Relaxed structures from a DFT study of O on P's site at the P core of the perfect 60° dislocation in InP (F-43m)

They can include metastable forms and reference structures, such as a clean host or a free molecule. Learned potentials proposed many of the starting structures, and made any amorphous part.

The host after the guest has left (288 In and 288 P atoms), relaxed in r2SCAN:
576
Lattice="19.6787 -20.5315 -0.9592 23.5939 20.5315 0.4259 0 0 16.707" pbc="T T T"
P 25.765 -0.477 -0.315
P 23.935 -3.853 -0.032
In 19.046 -2.976 -0.026
In 26.347 -2.995 -0.031
P 21.713 -7.262 0.136
In 24.118 -6.414 0.109
P 16.701 -3.875 0.081
P 31.577 -3.576 0.105
P 21.515 -17.544 0.187
In 16.815 -16.698 0.246
In 23.975 -16.669 0.177
P 24.138 -14.099 0.214
In 19.349 -13.25 0.248
In 26.584 -13.267 0.233
P 26.643 -10.678 0.203
In 21.78 -9.823 0.201
In 29.078 -9.814 0.237
P 29.091 -7.198 0.157
In 16.9 -6.418 0.217
In 31.517 -6.233 0.206
P 11.355 -0.663 0.228
P 16.957 -14.145 0.31
P 19.381 -10.692 0.252
In 14.625 -9.867 0.373
P 14.551 -7.339 0.379
In 12.021 -3.108 0.386
In 34.203 -2.899 0.408
P 12.243 -10.72 0.515
In 9.815 -6.614 0.617
P 42.124 -0.479 0.56
In 37.476 0.428 0.601
P 7.404 -7.341 0.738
P 35.003 -0.423 0.687
P 9.768 -4.133 0.777
P 38.005 2.948 0.753
In 5.322 -2.953 0.888
In 33.451 4.058 0.93
In 35.859 7.296 0.873
P 5.874 -0.449 1.039
P 33.443 6.563 0.987
In 8.369 0.305 1.087
In 1.299 0.459 1.069
P 31.094 3.174 1.061
In 31.014 10.678 1.087
P 9.167 2.838 1.161
In 28.66 7.346 1.165
P 28.617 9.868 1.192
In 11.743 3.534 1.339
P 11.766 6.208 1.294
P 26.312 6.416 1.301
In 14.172 7.186 1.349
P 14.201 9.807 1.275
P 21.48 9.801 1.341
In 16.637 10.659 1.334
In 23.878 10.681 1.299
P 16.719 13.244 1.33
P 23.94 13.236 1.33
In 26.332 14.138 1.275
In 26.448 3.873 1.359
P 19.109 6.376 1.399
In 21.513 7.24 1.376
In 19.165 14.082 1.36
P 19.391 16.644 1.422
P 26.514 16.684 1.359
In 21.849 17.534 1.416
P 16.843 2.942 1.491
P 24.109 2.953 1.482
In 19.252 3.81 1.502
P 14.828 -0.531 1.725
P 29.322 -0.427 1.728
In 17.205 0.389 1.738
In 24.532 0.423 1.738
P 22.171 -0.469 1.767
In 22.667 -2.996 2.033
In 31.425 0.851 2.022
P 20.284 -3.854 2.074
P 27.681 -3.811 2.091
In 30.121 -2.902 2.132
P 25.374 -7.251 2.209
In 20.489 -6.406 2.218
In 27.796 -6.389 2.227
In 15.487 -2.997 2.153
P 17.939 -17.583 2.33
In 20.359 -16.671 2.283
P 20.525 -14.11 2.331
In 22.942 -13.241 2.303
P 22.991 -10.674 2.291
P 30.276 -10.739 2.338
In 18.193 -9.83 2.344
In 25.413 -9.827 2.282
P 18.111 -7.281 2.297
P 32.728 -7.172 2.317
In 15.814 -13.266 2.41
P 15.821 -10.732 2.436
P 13.209 -3.994 2.443
In 13.348 -6.514 2.474
In 35.199 -6.397 2.456
P 35.388 -3.818 2.503
In 11.046 -9.917 2.621
In 37.906 -3.001 2.558
P 10.998 -7.412 2.689
P 38.563 -0.495 2.685
In 41.016 0.42 2.66
In 6.288 -6.425 2.839
In 34.052 0.674 2.816
P 6.393 -3.896 2.945
In 8.772 -3.023 2.861
In 36.953 3.911 2.855
P 37.015 6.436 2.945
P 9.597 -0.649 3.046
P 34.56 3.155 2.996
In 32.259 7.365 3.091
P 2.406 -0.438 3.16
In 4.869 0.46 3.176
P 5.474 2.982 3.224
In 29.918 4.04 3.161
P 29.868 6.547 3.239
P 32.216 9.875 3.158
In 7.998 3.771 3.25
P 8.101 6.364 3.284
In 13.001 10.734 3.346
In 27.445 10.726 3.292
P 27.484 13.263 3.347
In 10.563 7.167 3.354
In 25.115 7.277 3.392
P 17.854 9.796 3.427
P 25.068 9.826 3.379
In 20.275 10.655 3.43
P 20.355 13.22 3.446
In 22.771 14.101 3.427
P 13.115 2.76 3.476
P 27.648 3.003 3.452
In 15.523 3.751 3.546
P 15.441 6.344 3.452
P 22.736 6.391 3.466
In 17.863 7.218 3.476
P 22.991 16.657 3.498
In 25.41 17.579 3.461
P 20.52 2.962 3.605
In 22.898 3.837 3.557
P 18.558 -0.457 3.835
In 20.928 0.421 3.819
In 28.081 0.494 3.778
P 25.765 -0.477 3.859
In 13.615 0.193 3.887
P 23.936 -3.852 4.145
In 19.057 -2.978 4.144
In 26.347 -2.996 4.144
P 16.715 -3.883 4.241
P 21.712 -7.261 4.313
P 29.089 -7.197 4.332
In 24.118 -6.414 4.285
P 31.574 -3.575 4.28
P 21.516 -17.542 4.368
In 16.812 -16.695 4.428
In 23.976 -16.667 4.354
P 24.137 -14.098 4.392
In 26.585 -13.27 4.405
In 19.347 -13.249 4.424
P 19.379 -10.691 4.43
P 26.642 -10.68 4.377
In 21.778 -9.823 4.377
In 29.076 -9.812 4.409
In 16.908 -6.425 4.385
In 31.516 -6.233 4.38
P 16.954 -14.142 4.495
In 14.637 -9.906 4.533
P 14.574 -7.385 4.517
In 12.097 -3.261 4.599
In 34.201 -2.899 4.584
P 12.243 -10.725 4.691
P 42.134 -0.475 4.745
In 9.8 -6.61 4.789
In 37.471 0.429 4.779
P 7.394 -7.345 4.911
P 9.761 -4.122 4.905
P 34.999 -0.423 4.864
P 38.004 2.948 4.931
In 5.34 -2.938 5.036
P 11.522 -0.822 4.971
In 35.857 7.291 5.048
In 8.577 0.304 5.124
In 33.45 4.056 5.107
P 6.02 -0.458 5.241
P 31.092 3.174 5.238
P 33.44 6.561 5.164
In 1.314 0.457 5.265
In 28.66 7.345 5.341
In 31.011 10.674 5.26
P 9.204 2.853 5.351
P 14.206 9.818 5.45
P 28.614 9.867 5.368
In 26.342 14.145 5.446
In 11.763 3.597 5.492
In 26.45 3.873 5.535
P 11.772 6.244 5.467
P 26.311 6.416 5.477
In 14.185 7.202 5.519
P 21.487 9.811 5.517
In 16.643 10.665 5.509
In 23.885 10.688 5.474
P 16.723 13.249 5.507
P 23.948 13.243 5.506
In 19.17 14.086 5.538
P 26.531 16.692 5.535
P 19.121 6.395 5.574
In 21.525 7.252 5.551
P 19.397 16.648 5.602
In 21.856 17.537 5.599
P 16.873 2.956 5.662
P 24.111 2.954 5.657
In 19.275 3.834 5.672
P 22.173 -0.465 5.945
P 29.32 -0.427 5.905
In 17.39 0.424 5.933
In 24.536 0.423 5.914
P 15.072 -0.52 5.965
In 22.67 -2.993 6.21
In 31.422 0.852 6.199
P 20.287 -3.854 6.251
P 27.681 -3.81 6.267
In 15.549 -3.023 6.34
In 30.121 -2.901 6.308
P 25.374 -7.25 6.384
In 20.489 -6.406 6.396
In 27.796 -6.388 6.402
P 17.938 -17.581 6.508
In 20.357 -16.665 6.46
P 20.523 -14.106 6.508
In 22.94 -13.238 6.479
P 22.991 -10.671 6.467
P 30.276 -10.726 6.514
In 18.189 -9.83 6.522
In 25.413 -9.825 6.457
P 18.11 -7.281 6.475
P 32.728 -7.167 6.493
In 15.81 -13.254 6.594
P 15.812 -10.717 6.63
In 13.408 -6.646 6.646
In 35.201 -6.394 6.632
P 13.334 -4.155 6.601
P 35.388 -3.816 6.68
In 37.906 -2.999 6.735
In 11.04 -9.92 6.793
In 41.013 0.423 6.837
P 11.009 -7.413 6.851
P 38.56 -0.493 6.862
In 6.277 -6.45 7.016
In 8.738 -3.182 7.024
In 34.048 0.675 6.993
In 36.952 3.913 7.032
P 6.344 -3.915 7.119
P 37.014 6.439 7.122
P 34.559 3.156 7.174
P 11.633 -0.961 7.263
P 9.452 -0.707 7.35
P 2.466 -0.434 7.34
In 4.95 0.456 7.345
In 29.917 4.041 7.34
In 32.258 7.365 7.269
P 32.212 9.875 7.334
P 5.483 2.99 7.403
In 7.997 3.775 7.42
P 29.868 6.549 7.417
P 8.104 6.367 7.46
In 10.56 7.186 7.529
In 13.003 10.74 7.522
In 27.446 10.721 7.47
P 27.474 13.257 7.526
P 27.648 3.005 7.63
P 15.461 6.386 7.627
P 22.74 6.396 7.643
In 25.119 7.279 7.57
P 17.866 9.815 7.604
P 25.069 9.827 7.557
In 20.287 10.667 7.608
P 20.365 13.231 7.623
In 22.783 14.11 7.604
In 25.438 17.586 7.642
P 13.149 2.906 7.656
In 15.593 3.808 7.721
In 22.906 3.844 7.734
In 17.886 7.242 7.654
P 23.013 16.665 7.677
P 20.529 2.968 7.781
In 13.715 0.412 7.926
P 25.766 -0.475 8.039
In 20.974 0.433 8.022
In 28.082 0.495 7.956
P 18.617 -0.457 8.055
P 23.938 -3.851 8.322
In 19.085 -2.982 8.338
In 26.349 -2.994 8.322
P 16.744 -3.891 8.441
P 21.518 -17.538 8.541
In 23.976 -16.661 8.531
P 21.713 -7.259 8.49
P 29.089 -7.193 8.509
In 24.119 -6.413 8.462
P 31.573 -3.574 8.457
In 16.81 -16.691 8.604
P 24.137 -14.093 8.567
In 26.584 -13.263 8.58
In 19.345 -13.245 8.602
P 19.379 -10.688 8.607
P 26.642 -10.675 8.553
In 21.778 -9.82 8.553
In 29.075 -9.807 8.588
In 16.918 -6.434 8.571
In 31.516 -6.23 8.558
In 12.092 -3.198 8.583
P 16.953 -14.139 8.674
In 14.637 -9.894 8.745
P 14.576 -7.371 8.761
In 34.199 -2.898 8.761
P 12.244 -10.721 8.864
P 42.142 -0.473 8.915
In 9.836 -6.598 8.959
P 34.994 -0.421 9.041
In 37.464 0.431 8.954
P 7.42 -7.322 9.087
P 9.804 -4.094 9.089
P 38.002 2.95 9.108
In 5.381 -2.93 9.242
In 35.858 7.295 9.226
In 33.45 4.058 9.285
P 33.442 6.563 9.341
P 6.128 -0.443 9.427
In 1.325 0.459 9.424
P 31.092 3.176 9.416
In 31.023 10.691 9.439
In 8.67 0.401 9.495
P 9.239 2.92 9.538
In 28.666 7.354 9.52
P 28.625 9.878 9.546
P 11.776 6.29 9.647
P 14.211 9.832 9.628
In 26.351 14.154 9.629
In 11.807 3.67 9.713
In 26.454 3.879 9.714
P 26.317 6.423 9.655
In 14.2 7.221 9.702
In 21.528 7.254 9.73
P 21.491 9.814 9.695
In 16.648 10.674 9.688
In 23.889 10.693 9.652
P 23.956 13.249 9.685
P 16.726 13.257 9.684
In 19.174 14.09 9.715
P 26.56 16.704 9.718
P 16.877 2.966 9.844
P 24.115 2.958 9.836
P 19.124 6.394 9.752
P 19.401 16.652 9.777
In 21.861 17.54 9.771
In 19.285 3.832 9.852
P 14.96 -0.525 10.022
P 22.195 -0.465 10.141
P 29.32 -0.425 10.085
In 17.317 0.425 10.073
In 24.552 0.429 10.102
P 20.302 -3.857 10.443
P 27.681 -3.808 10.447
In 22.682 -2.994 10.395
In 31.422 0.855 10.381
In 15.504 -3.031 10.491
In 30.121 -2.899 10.487
In 20.355 -16.661 10.632
P 22.991 -10.667 10.644
In 25.413 -9.821 10.634
P 25.374 -7.246 10.562
In 20.497 -6.409 10.579
In 27.797 -6.386 10.582
P 17.937 -17.58 10.682
P 20.523 -14.103 10.684
In 22.94 -13.232 10.654
P 30.276 -10.718 10.694
In 18.195 -9.831 10.705
P 18.118 -7.283 10.661
P 32.729 -7.164 10.67
In 15.813 -13.258 10.778
P 15.821 -10.724 10.821
In 13.357 -6.47 10.82
In 35.201 -6.393 10.81
P 13.192 -3.937 10.765
P 35.387 -3.815 10.855
In 37.904 -2.999 10.908
In 11.053 -9.907 10.967
P 11.014 -7.397 11.032
P 38.555 -0.492 11.033
In 41.005 0.425 11
In 6.293 -6.44 11.197
In 8.797 -3.172 11.236
In 34.049 0.676 11.173
In 36.952 3.914 11.21
P 6.392 -3.902 11.314
P 37.014 6.44 11.3
P 34.56 3.157 11.351
In 32.262 7.374 11.445
P 2.471 -0.432 11.498
In 4.956 0.456 11.507
In 29.92 4.046 11.517
P 32.222 9.886 11.511
P 9.585 -0.737 11.597
P 5.487 2.993 11.574
In 7.994 3.802 11.621
P 8.104 6.386 11.636
P 29.872 6.554 11.594
In 27.45 10.726 11.647
In 10.563 7.198 11.724
In 25.118 7.28 11.747
P 25.072 9.829 11.734
In 13.004 10.744 11.703
P 27.487 13.264 11.704
P 13.153 2.859 11.815
P 27.65 3.007 11.808
P 15.458 6.378 11.806
P 22.74 6.394 11.821
In 17.882 7.238 11.832
P 17.864 9.812 11.781
In 20.285 10.665 11.785
P 20.364 13.23 11.799
In 22.782 14.109 11.78
P 23.012 16.665 11.849
In 25.435 17.588 11.813
In 15.572 3.795 11.902
In 22.903 3.84 11.912
In 13.622 0.295 12.001
P 20.524 2.965 11.963
In 28.085 0.498 12.139
P 18.56 -0.455 12.202
P 25.77 -0.474 12.226
In 20.933 0.425 12.185
P 23.942 -3.851 12.508
In 19.054 -2.979 12.5
In 26.353 -2.993 12.504
In 24.122 -6.413 12.643
P 16.707 -3.88 12.601
P 31.575 -3.574 12.635
P 21.516 -17.539 12.71
In 23.973 -16.656 12.701
P 24.137 -14.089 12.739
P 26.642 -10.669 12.73
In 21.782 -9.822 12.735
P 21.716 -7.261 12.674
P 29.091 -7.194 12.688
In 16.906 -6.424 12.743
In 31.517 -6.231 12.737
In 16.813 -16.696 12.782
In 26.582 -13.256 12.76
In 19.348 -13.247 12.782
P 19.383 -10.69 12.79
In 29.077 -9.808 12.772
P 11.444 -0.666 12.792
P 16.957 -14.143 12.854
In 14.622 -9.851 12.901
P 14.546 -7.318 12.898
In 12.074 -3.121 12.929
In 34.201 -2.898 12.938
P 12.243 -10.713 13.042
In 9.825 -6.625 13.145
P 42.125 -0.476 13.076
In 37.47 0.43 13.132
P 34.999 -0.422 13.218
P 7.409 -7.337 13.269
P 9.806 -4.138 13.295
P 38.004 2.949 13.285
In 5.356 -2.937 13.421
In 35.86 7.302 13.402
In 33.452 4.062 13.461
P 33.444 6.567 13.517
P 6.04 -0.45 13.615
In 8.574 0.39 13.642
In 1.299 0.462 13.572
P 31.095 3.177 13.592
In 31.017 10.68 13.617
P 9.215 2.903 13.712
In 28.661 7.348 13.697
P 28.62 9.871 13.723
P 11.773 6.256 13.821
P 26.313 6.417 13.832
P 14.207 9.823 13.805
In 23.885 10.688 13.829
In 26.346 14.147 13.805
In 11.791 3.612 13.87
In 26.449 3.873 13.891
P 19.118 6.389 13.93
In 14.187 7.208 13.879
In 21.522 7.248 13.907
P 21.487 9.809 13.872
In 16.643 10.667 13.864
P 23.951 13.244 13.861
P 16.722 13.251 13.86
In 19.169 14.086 13.89
P 26.543 16.696 13.89
In 21.853 17.536 13.94
P 16.862 2.959 14.023
P 24.108 2.954 14.014
In 19.268 3.826 14.031
P 19.394 16.648 13.95
P 14.945 -0.534 14.172
P 22.159 -0.465 14.313
P 29.327 -0.425 14.262
In 17.289 0.414 14.253
In 24.525 0.423 14.276
P 20.278 -3.851 14.61
P 27.685 -3.809 14.625
In 22.662 -2.993 14.566
In 31.427 0.857 14.56
P 25.378 -7.25 14.741
In 15.502 -3.013 14.679
In 30.125 -2.9 14.665
In 20.36 -16.67 14.809
In 22.944 -13.24 14.834
P 22.995 -10.673 14.822
In 25.415 -9.825 14.815
P 18.105 -7.275 14.834
P 32.727 -7.171 14.848
In 20.485 -6.404 14.753
In 27.799 -6.387 14.76
P 17.943 -17.588 14.857
P 20.528 -14.111 14.861
In 15.809 -13.243 14.946
P 30.277 -10.737 14.871
In 18.189 -9.825 14.879
P 15.808 -10.704 14.978
In 13.361 -6.504 15.01
In 35.199 -6.397 14.987
P 13.222 -3.987 15.004
P 35.387 -3.818 15.032
In 37.904 -3.001 15.085
In 11.048 -9.914 15.15
P 11.01 -7.408 15.219
P 38.562 -0.496 15.211
In 41.016 0.417 15.18
In 34.054 0.677 15.349
In 6.281 -6.446 15.376
In 8.768 -3.177 15.411
In 36.955 3.917 15.386
P 6.365 -3.914 15.49
P 34.562 3.159 15.527
P 37.015 6.443 15.475
In 32.261 7.369 15.622
P 2.387 -0.434 15.663
In 4.836 0.476 15.652
P 5.468 2.992 15.744
In 29.918 4.043 15.693
P 32.218 9.88 15.689
P 9.491 -0.732 15.753
In 7.985 3.796 15.8
P 8.099 6.382 15.81
P 29.87 6.55 15.771
In 27.444 10.72 15.824
In 10.566 7.169 15.902
In 25.112 7.274 15.924
P 25.066 9.823 15.911
In 13.001 10.735 15.88
P 27.477 13.256 15.881
P 13.131 2.834 15.987
P 27.649 3.005 15.984
P 15.447 6.363 15.983
P 22.734 6.388 15.998
In 17.87 7.226 16.009
P 17.858 9.802 15.958
In 20.278 10.658 15.961
P 20.357 13.222 15.975
In 22.773 14.103 15.956
P 22.993 16.658 16.023
In 25.413 17.579 15.985
In 13.549 0.258 16.139
P 20.513 2.961 16.139
In 15.545 3.777 16.079
In 22.893 3.833 16.09
In 28.08 0.495 16.309
P 18.522 -0.456 16.396
In 20.902 0.42 16.368
